Calculated properties

α-cristobalite SiO2(101) at a hydroxyl coverage of 4.9 nm⁻² (one OH per silanol Si), reaction O-TaCl3(OH)* + H2O → O-TaCl2(OH)2* + HCl (co-reactant's ligand exchange; following O-H* + TaCl5 → O-TaCl4* + HCl and then O-TaCl4* + H2O → O-TaCl3(OH)* + HCl; the grafted Ta is bonded to one O and one OH of the surface), in-plane supercell area of 1.63 nm² by RPBE//r2SCAN+rVV10 (remark: r2SCAN+rVV10 missed its lab check on barriers; no saddle was found) => activation energy from the adsorbed state 0.50 eV, overall activation energy (maximum energy increase from any state to any later state, including desorption) 0.64 eV